Computed values

bismuth iridium selenide BiIrSe [P213] by GW (G₀W₀@r2SCAN) => calculated electronic band gap E_g with SOC included 0.85 eV
indium aluminum nitride InAl2N3 [Cc] by DFT-r2SCAN (remark: signs depend on the cell's orientation) => r42 0.20 pm/V, r51 0.19 pm/V
ordered In0.75Al0.25Sb [P-43m], antimony-on-aluminum antisite defect by DD-RSH-CAM => (2+/+) defect level above the top of the valence band 0.41 eV, (2+/+) defect level below the bottom of the conduction band 0.51 eV, (+/0) defect level above the top of the valence band 0.72 eV, (+/0) defect level below the bottom of the conduction band 0.20 eV
calcium bismuth fluoride Ca5Bi3F [I4/mcm], bismuth-on-fluorine antisite defect by DFT-HSE06 (remark: further charges may be stable) => (0/−) defect level above the top of the valence band 0.26 eV, (0/−) defect level below the bottom of the conduction band 0.17 eV
FeCo3 [I4/mmm] by r2SCAN + spin-orbit coupling => magnetocrystalline anisotropy energy per unit volume -0.23 MJ/m³, magnetic anisotropy ΔE -0.016 meV per magnetic atom
Sm2CF2 [P-3m1] by DFT-r2SCAN => formation energy from the elements -2.62 eV atom⁻¹
intermetallic Sr3In4Pb [Cmcm], electron transport by r2SCAN + spin-orbit coupling (remark: The undoped crystal's own electrons and holes change the coefficient by 10 μV/K or more up to 10²¹ per cm³ at 300 K, up to 10²¹ at 600 K and up to 10²¹ at 900 K, and the second set's often at heavier doping and lower temperature too. Those values, of which some even have their sign reversed, hang on the overlap, and on giving electrons and holes the same relaxation time. r2SCAN can close a real gap. HSE06 gives these bands no gap) => maximum power factor per unit relaxation time (PF/τ) at 600 K 2.7 ×10¹⁰ W/(m K² s), maximum power factor per unit relaxation time (PF/τ) at 900 K 2.7 ×10¹⁰ W/(m K² s)
Ga2SiSe [I-42d], nickel-on-gallium substitution by DFT-HSE06 => (0/−) defect level above the top of the valence band 0.72 eV, (0/−) defect level below the bottom of the conduction band 1.03 eV, (−/2−) defect level above the top of the valence band 1.63 eV, (−/2−) defect level below the bottom of the conduction band 0.12 eV